Simulation summary

Calculations on tetragonal Ni4Pt4Cu (space group I4/mmm, tetragonal) with DFT-r2SCAN yield a DOS at E_F of 0.94 per eV per atom.

Calculations on tetragonal ZnGa2Al (space group P4/mmm, tetragonal) with DFT-r2SCAN yield a DOS at E_F of 0.33 per eV per atom.

Calculations on Ce7Rh3 (space group P63mc) with DFT-r2SCAN yield a DOS at E_F of 1.74 per eV per atom.

Calculations on orthorhombic SrIr2Al10 (space group Cmcm, orthorhombic) with DFT-r2SCAN yield a DOS at E_F of 0.14 per eV per atom.

Calculations on Zr2Co2Ir2ZnIn (space group P-4m2) with DFT-r2SCAN yield a DOS at E_F of 0.28 per eV per atom.

Calculations on tetragonal Zr3Sb (space group I-4, tetragonal) with DFT-r2SCAN yield a DOS at E_F of 0.60 per eV per atom.

Calculations on Au9Ga2Bi (space group P6/mmm) with DFT-r2SCAN yield a DOS at E_F of 0.25 per eV per atom.

With r2SCAN+rVV10, we obtain for orthorhombic La4BiNSe2 (space group Cmcm, orthorhombic) a DOS at E_F of 0.56 per eV per atom.

Calculations on Ca6Zn2N (space group Fm-3m) with DFT-r2SCAN yield a DOS at E_F of 0.60 per eV per atom.

Calculations on hexagonal YbCu5 (space group P6/mmm) with DFT-r2SCAN yield a DOS at E_F of 0.64 per eV per atom.

With DFT-r2SCAN, we obtain for tetragonal BaSrNbO4 (space group I4mm, tetragonal) a DOS at E_F of 0.25 per eV per atom.

Calculations on orthorhombic YNi4In (space group Cmmm, orthorhombic) with DFT-r2SCAN yield a DOS at E_F of 0.63 per eV per atom.

With DFT-r2SCAN, we obtain for monoclinic HfCrMn (space group Pm, monoclinic) a DOS at E_F of 0.63 per eV per atom.

Calculations on cubic Cs3Ca4F12 (space group Im-3m, cubic) with DFT-r2SCAN yield a DOS at E_F of 0.87 per eV per atom.

Calculations on Ca2Cu3Ga4Si (space group P-4m2) with DFT-r2SCAN yield a DOS at E_F of 0.35 per eV per atom.

Calculations on V4Mo3Rh (space group Pmmm) with DFT-r2SCAN yield a DOS at E_F of 0.64 per eV per atom.